Computed values

[r²SCAN with HSE06 band edges] CoSi2/ZnO(10-10) Schottky contact (remark: this method failed its lab check): n-type SBH = -0.03 eV, p-type SBH = 2.53 eV
[r²SCAN with HSE06 band edges] Cr3Ga/F-terminated diamond(110) Schottky contact (remark: this method failed its lab check): n-type SBH = 0.74 eV, p-type SBH = 4.56 eV
[r²SCAN+rVV10 with HSE06 band edges] Fm-3m PbSe(110) on F-43m CdSe(110): hole barrier from PbSe into CdSe = 1.00 eV
[r²SCAN+rVV10] CaF2(111) (fluorite type) covered by La(001) (remark: this method failed a lab check: a work of adhesion's change between two substrates): reversible work per unit area to separate the interface into two free surfaces = 0.53 J m⁻², work of adhesion Wad (at most 2γ_metal) = 0.53 J m⁻², wetting angle = 112 degrees
[r²SCAN+rVV10 with HSE06 band edges] cubic RuSi(110) covered by cubic ZrRu(110) (remark: this method failed a lab check: a barrier's change between two metals on one substrate): n-type SBH = 0.43 eV, p-type SBH = 0.27 eV
[r²SCAN+rVV10] Pnma LaBO3(011) on Cm ScAl3N4(010) [wurtzite (11-20)]: work per unit area to separate the interface into two free surfaces = 1.42 J m⁻², minimum distance across the interface d_min = 1.85 Å, interface dipole potential step ΔV = -1.33 eV
[r²SCAN+rVV10] cubic Nb3Al2C(100)/ferroelectric orthorhombic HfO2(100) stack: minimum distance across the interface d_min = 1.76 Å, interface dipole potential step ΔV = -0.59 eV
[r²SCAN+rVV10 with HSE06 band edges] Sc2O3(110) (bixbyite type) covered by Y(0001): n-type SBH = 1.02 eV